First-principles data

Within RPBE//rev-vdW-DF2, the reaction Mo((CH3)3CN)2(N(CH3)2)2(g) + 2 SiH2Cl2(g) → MoSi2(s) + 2 CH3C(CH2)CH3(g) + 2 CH3NCH2(g) + 2 H2(g) + N2(g) + 4 HCl(g) (remark: this method missed its lab check, putting depositions too far uphill) is found to have a reaction energy without zero-point or thermal corrections of 4.06 eV, a reaction free energy ΔG(T = 200 °C, pi = 1 bar for each gas) of -2.05 eV, a reaction free energy ΔG(T = 300 °C, pi = 1 bar for each gas) of -3.15 eV and a reaction free energy ΔG(T = 400 °C, pi = 1 bar for each gas) of -4.26 eV. the reaction 5 MoCl5(g) + 37 SiHCl3(g) → Mo5Si3(s) + 34 SiCl4(g) + 37/2 H2(g) was studied in r2SCAN+rVV10//rev-vdW-DF2 (remark: this method missed its lab check, putting depositions too far uphill), where its reaction energy without zero-point or thermal corrections equals -19.10 eV, its reaction free energy ΔG(T = 200 °C, pi = 1 bar for each gas) equals -21.80 eV, its reaction free energy ΔG(T = 300 °C, pi = 1 bar for each gas) equals -22.20 eV and its reaction free energy ΔG(T = 400 °C, pi = 1 bar for each gas) equals -22.62 eV. the reaction Rh(acac)(cod)(g) → Rh(s) + cod(g) + 4/5 Hacac(g) + 3/10 C2H2(g) + 2/5 CO(g) (Hacac: acetylacetone (enol), acac: acetylacetonate, cod: 1,5-cyclooctadiene) was studied in r2SCAN+rVV10//rev-vdW-DF2 (remark: this method missed its lab check, putting depositions too far uphill), where its reaction energy without zero-point or thermal corrections equals 1.57 eV, its reaction free energy ΔG(T = 200 °C, pi = 1 bar for each gas) equals 0.15 eV, its reaction free energy ΔG(T = 300 °C, pi = 1 bar for each gas) equals -0.13 eV and its reaction free energy ΔG(T = 400 °C, pi = 1 bar for each gas) equals -0.40 eV. Within r2SCAN+rVV10//rev-vdW-DF2, the reaction TiCpCl3(g) + 7/2 SiH2Cl2(g) → TiSi2(s) + 3/2 SiCl2(g) + 5/2 C2H2(g) + 7 HCl(g) (remark: this method missed its lab check, putting depositions too far uphill) is found to have a reaction energy without zero-point or thermal corrections of 14.62 eV, a reaction free energy ΔG(T = 200 °C, pi = 1 bar for each gas) of 9.79 eV, a reaction free energy ΔG(T = 300 °C, pi = 1 bar for each gas) of 8.87 eV and a reaction free energy ΔG(T = 400 °C, pi = 1 bar for each gas) of 7.95 eV. the reaction Co(iPr-amd)2(g) + 2 SiHCl3(g) → CoSi(s) + 2 CH3CH(CH3)NC(CH3)NC(CH3)CH3(g) + SiCl4(g) + H2(g) + 2 HCl(g) (iPr-amd: N,N'-diisopropylacetamidinate) was studied in RPBE//rev-vdW-DF2 (remark: this method missed its lab check, putting depositions too far uphill), where its reaction energy without zero-point or thermal corrections equals 0.61 eV, its reaction free energy ΔG(T = 200 °C, pi = 1 bar for each gas) equals -1.89 eV, its reaction free energy ΔG(T = 300 °C, pi = 1 bar for each gas) equals -2.34 eV and its reaction free energy ΔG(T = 400 °C, pi = 1 bar for each gas) equals -2.79 eV. Within rev-vdW-DF2, the reaction Co(acac)2(g) + BH3(g) → Co(s) + BH2OC(CH3)(CHC(CH3)(O))(g) + 2 C2H4(g) + CO2(g) (acac: acetylacetonate) (remark: this method missed its lab check, putting depositions too far uphill) is found to have a reaction energy without zero-point or thermal corrections of -1.13 eV, a reaction free energy ΔG(T = 200 °C, pi = 1 bar for each gas) of -2.68 eV, a reaction free energy ΔG(T = 300 °C, pi = 1 bar for each gas) of -2.99 eV and a reaction free energy ΔG(T = 400 °C, pi = 1 bar for each gas) of -3.29 eV. the reaction Sc(Me-amd)3(g) + SiH4(g) → ScSi(s) + 3 C2H2(g) + 6 HCN(g) + 19/2 H2(g) (Me-amd: N,N'-dimethylacetamidinate) was studied in RPBE//rev-vdW-DF2 (remark: this method missed its lab check, putting depositions too far uphill), where its reaction energy without zero-point or thermal corrections equals 18.27 eV, its reaction free energy ΔG(T = 200 °C, pi = 1 bar for each gas) equals 4.93 eV, its reaction free energy ΔG(T = 300 °C, pi = 1 bar for each gas) equals 2.65 eV and its reaction free energy ΔG(T = 400 °C, pi = 1 bar for each gas) equals 0.35 eV. the reaction Ru(tmm)(CO)3(g) + 6 AlH3(N(CH3)3)(g) → RuAl6(s) + 6 N(CH3)3(g) + 4/3 CH3CHCH2(g) + 3 CO(g) + 8 H2(g) (tmm: trimethylenemethane) was studied in optB88-vdW//rev-vdW-DF2 (remark: this method missed its lab check, putting depositions too far uphill), where its reaction energy without zero-point or thermal corrections equals 0.71 eV, its reaction free energy ΔG(T = 200 °C, pi = 1 bar for each gas) equals -6.58 eV, its reaction free energy ΔG(T = 300 °C, pi = 1 bar for each gas) equals -8.02 eV and its reaction free energy ΔG(T = 400 °C, pi = 1 bar for each gas) equals -9.46 eV. Within r2SCAN+rVV10//rev-vdW-DF2, conversion of one W(CH₃)₆(g) with 6 H₂O₂(g) to W(s), releasing 6 CO₂(g) and 15 H₂(g) (remark: this method missed its lab check, putting depositions too far uphill) is found to have a reaction energy without zero-point or thermal corrections of -15.33 eV, a reaction free energy ΔG(T = 200 °C, pi = 1 bar for each gas) of -25.61 eV, a reaction free energy ΔG(T = 300 °C, pi = 1 bar for each gas) of -27.21 eV and a reaction free energy ΔG(T = 400 °C, pi = 1 bar for each gas) of -28.82 eV. the reaction 3/2 ScCp2Cl(g) → Sc(s) + 1/2 ScCl3(g) + 15/2 C2H2(g) was studied in rev-vdW-DF2 (remark: this method missed its lab check, putting depositions too far uphill), where its reaction energy without zero-point or thermal corrections equals 20.14 eV, its reaction free energy ΔG(T = 200 °C, pi = 1 bar for each gas) equals 14.11 eV, its reaction free energy ΔG(T = 300 °C, pi = 1 bar for each gas) equals 12.99 eV and its reaction free energy ΔG(T = 400 °C, pi = 1 bar for each gas) equals 11.88 eV. Within rev-vdW-DF2, the reaction MoCp(CO)2(NO)(g) + 4 O2(g) → Mo(s) + 4 CO2(g) + 3 CO(g) + 5/2 H2(g) + 1/2 N2(g) (remark: this method missed its lab check, putting depositions too far uphill) is found to have a reaction energy without zero-point or thermal corrections of -14.15 eV, a reaction free energy ΔG(T = 200 °C, pi = 1 bar for each gas) of -17.78 eV, a reaction free energy ΔG(T = 300 °C, pi = 1 bar for each gas) of -18.42 eV and a reaction free energy ΔG(T = 400 °C, pi = 1 bar for each gas) of -19.08 eV. the reaction RuCl2(CO)3(g) + Al(CH3)3(g) → RuAl(s) + 1/2 C2H6(g) + 2 CH3Cl(g) + 3 CO(g) was studied in rev-vdW-DF2 (remark: this method missed its lab check, putting depositions too far uphill), where its reaction energy without zero-point or thermal corrections equals 1.01 eV, its reaction free energy ΔG(T = 200 °C, pi = 1 bar for each gas) equals -1.02 eV, its reaction free energy ΔG(T = 300 °C, pi = 1 bar for each gas) equals -1.42 eV and its reaction free energy ΔG(T = 400 °C, pi = 1 bar for each gas) equals -1.81 eV.